NiTi$_{2}$S$_{4}$ in C2/m, no. 12, (100)-oriented surface, outermost layer Ni, subsurface 2 S and, on the other side, outermost layer 2 S, subsurface Ti | DFT-r2SCAN | surface energy averaged over both terminations 0.58 J/m^2 | azimuthally averaged mean surface stress (tensile > 0) -0.6 N/m
RbNaS in P4/nmm, interstitial H | DD-RSH-CAM | transition level ε(+/−) measured from the VBM 3.30 eV | transition level ε(+/−) measured down from the CBM 1.47 eV
CaSi2O5 in P-1, C on O's site, site 2i at 0.07 0.2 0.39 | r²SCAN with HSE06 band edges (remark: further charges may be stable) | transition level ε(0/−) measured from the VBM 3.49 eV | transition level ε(0/−) measured down from the CBM 3.45 eV | transition level ε(−/2−) measured from the VBM 4.28 eV | transition level ε(−/2−) measured down from the CBM 2.65 eV
Ba$_{5}$B$_{4}$O$_{10}$F$_{2}$ in C2/c, no. 15, (100)-oriented surface, outermost layer a half-occupied layer of Ba, subsurface O, from the bulk band edges | DFT-r2SCAN | electron affinity -1.72 eV
MnFeGa in Pnma, no. 62, (001)-oriented surface, outermost layer Mn, subsurface Ga | DFT-r2SCAN | E$_{vac}$ − E$_{F}$ 4.17 eV
Al$_{7}$BN$_{8}$ in Cm, no. 8, aluminum-site chromium, on the 4b lattice site at 0.34, 0.24, 0.17 | r²SCAN with HSE06 band edges | transition level ε(3+/2+) measured from the VBM 0.76 eV | transition level ε(3+/2+) measured down from the CBM 4.32 eV | transition level ε(2+/+) measured from the VBM 1.49 eV | transition level ε(2+/+) measured down from the CBM 3.60 eV | transition level ε(+/0) measured from the VBM 2.59 eV | transition level ε(+/0) measured down from the CBM 2.49 eV
Mg$_{2}$P$_{2}$Se$_{6}$ in C2/m, no. 12, (001)-oriented surface, outermost layer 3 Se, subsurface P, from the bulk band edges | DFT-HSE06 | electron affinity 3.64 eV
Fr4ReN3 in C2/c | r²SCAN+rVV10 | NN Re–N separation 1.80 Å | NN Fr–N separation 3.04 Å
beta-ZnP2 in P21/c, interstitial H | r²SCAN with HSE06 band edges | transition level ε(+/−) measured from the VBM 0.88 eV | transition level ε(+/−) measured down from the CBM 0.57 eV
ordered GaSb$_{0.125}$As$_{0.875}$ in F$\bar{4}$3m, no. 216 | r²SCAN with HSE06 band edges | p-type doping limit above the VBM -0.77 eV | E$_{C}$ − E$_{F}$ at the n-type dopability limit -0.55 eV
Al7C3N3 in P63mc, neutral N vacancy, site 2b at 1/3 2/3 0.98, N-rich | DFT-r2SCAN | unrelaxed defect formation energy 5.03 eV
Ag2MgSiTe4 in I-42m, antisite silver on the magnesium sublattice (Ag_Mg), in the growth limit that most favours this defect | r²SCAN+rVV10 with HSE06 band edges | ΔH$_{f}$ (E$_{F}$ = E$_{VBM}$ + E$_{g}$/2) -0.14 eV
Ba$_{10}$Bi$_{4}$O$_{3}$ in I4/mmm, no. 139, (101)-oriented surface, outermost layer a half-occupied layer of BaO, subsurface Ba, BaO and Ba | r²SCAN+rVV10 | γ$_{surf}$ 0.56 J/m^2
orthorhombic Ni$_{3}$Sb, (010)-oriented surface, outermost layer a half-occupied layer of NiSb, subsurface 2 Ni | DFT-r2SCAN | outward relaxation of surface Ni atoms relative to the slab center -0.24 Å | outward relaxation of surface Sb atoms relative to the slab center 0.02 Å
Na$_{3}$As in P6$_{3}$/mmc, no. 194, (0001)-oriented surface, outermost layer Na, subsurface NaAs | DFT-r2SCAN | mean in-plane tensile surface stress 0.6 N/m
CeSi$_{2}$P$_{6}$ in Cmc2$_{1}$, no. 36, (110)-oriented surface, outermost layer 2 P, subsurface SiP$_{2}$ and, on the other side, outermost layer P, subsurface 2 P, CeSiP, SiP, P, Ce and P | DFT-r2SCAN | surface energy averaged over both terminations 0.91 J/m^2 | azimuthally averaged mean surface stress (tensile > 0) 1.3 N/m
GdMg2 in Fd-3m, (100) surface, ending in half a plane of Mg over Gd | DFT-r2SCAN | γ$_{surf}$ 1.01 J/m^2
Ga$_{2}$Te$_{5}$ in Cmc2$_{1}$, no. 36, tellurium-site arsenic, 4a site at x = 0, y = 0.24, z = 0.27, growth conditions giving the lowest defect formation energy | r²SCAN+rVV10 with HSE06 band edges | E$_{form}$ at the VBM (q = +1) 0.98 eV | E$_{form}$ at the VBM (q = 0) 0.97 eV | E$_{form}$ at the VBM (q = -1) 0.98 eV
SrRh$_{2}$B$_{2}$N in I4/mmm, no. 139, (112)-oriented surface, outermost layer B, subsurface SrRh$_{2}$N | DFT-r2SCAN | γ$_{surf}$ 1.41 J/m^2
tetragonal CdP$_{2}$, hydrogen interstitial | DFT-HSE06 | transition level ε(+/−) measured from the VBM 1.49 eV | transition level ε(+/−) measured down from the CBM 0.65 eV
Y$_{4}$Si$_{2}$O$_{7}$S$_{3}$ in I4$_{1}$/amd, no. 141, sulfur-site nitrogen, frac. coords [0.35, 0, 0], Wyckoff symbol 16f | r²SCAN with HSE06 band edges | transition level ε(0/−) measured from the VBM 0.84 eV | transition level ε(0/−) measured down from the CBM 2.70 eV
Zr$_{3}$Al$_{3}$C$_{5}$ in P6$_{3}$/mmc, no. 194, vanadium dissolved at low concentration | DFT-r2SCAN (remark: it replaces Al) | dissolution energy at saturation 1.16 eV | ΔV 0.6 Å³ per solute atom
Ho$_{7}$PtI$_{12}$ in R$\bar{3}$, no. 148, (11$\bar{2}$0)-oriented surface, outermost layer I, subsurface I, from the bulk band edges | DFT-HSE06 (remark: 4f levels left out) | E$_{vac}$ − E$_{VBM}$ 3.81 eV
Y$_{3}$O$_{4}$Br in Cmcm, no. 63, yttrium-site magnesium, 4c site at fractional coordinates (0, 0.38, 0.25), growth optimized for forming this defect | r²SCAN with HSE06 band edges | ΔH$_{f}$ (E$_{F}$ = E$_{VBM}$ + E$_{g}$/2) 1.05 eV
InGaS$_{3}$ in Cmc2$_{1}$, no. 36, missing sulfur atom, 4a site at (0, 0.06, 0.71) | r²SCAN+rVV10 with HSE06 band edges (remark: further charges may be stable) | zero-phonon line (ZPL) for electron capture at q = +1 1.53 eV | relaxation energy for electron capture in charge state +1 1.05 eV | mean phonon energy E$_{ph}$ for capture of an electron by the +1 charge state 15 meV | Huang–Rhys factor S (lower bound, electron capture, q = +1) 68.2 | classical barrier for electron capture by multiphonon emission at a center of charge +1 0.06 eV
4H-SiC in P6$_{3}$mc, no. 186, silicon-site scandium paired with silicon-site titanium | DFT-HSE06 (remark: at or just beyond a band edge in HSE06) | transition level ε(+/0) measured from the VBM -0.10 eV | transition level ε(+/0) measured down from the CBM 3.24 eV
BaZnAsF in P4/nmm, no. 129, (102)-oriented surface, outermost layer ZnF, subsurface BaAs | DFT-r2SCAN | mean in-plane tensile surface stress 0.8 N/m
ScCu$_{4}$In in F$\bar{4}$3m, no. 216, (111)-oriented surface, outermost layer In, subsurface Cu and, on the other side, outermost layer 3 Cu, subsurface Sc | DFT-r2SCAN | surface energy averaged over both terminations 1.70 J/m^2 | azimuthally averaged mean surface stress (tensile > 0) 1.5 N/m
AlF$_{3}$ in Cmcm, no. 63, aluminum-site germanium, Wyckoff 8d, x = 0.25, y = 0.25, z = 0, optimal growth conditions for forming this defect | r²SCAN with HSE06 band edges | E$_{form}$ at the VBM (q = +1) -4.46 eV | E$_{form}$ at the VBM (q = 0) 2.03 eV | E$_{form}$ at the VBM (q = -1) 8.53 eV
ordered Ga$_{0.75}$Al$_{0.25}$N in P$\bar{4}$3m, no. 215, gallium-site magnesium | r²SCAN with HSE06 band edges (remark: further charges may be stable) | number of unpaired electrons (q = 0) 1 | number of unpaired electrons (q = -1) 0.00
La3CuSiS7 in P63, Cu on Si's site | r²SCAN with HSE06 band edges (remark: further charges may be stable) | number of unpaired electrons (q = 0) 1 | number of unpaired electrons (q = -1) 2 | number of unpaired electrons (q = -2) 1 | number of unpaired electrons (q = -3) 0.00
In2SeS2 in I41md, (100) surface, ending in half a plane of S over In, from the bulk band edges | r²SCAN+rVV10 | electron affinity 3.98 eV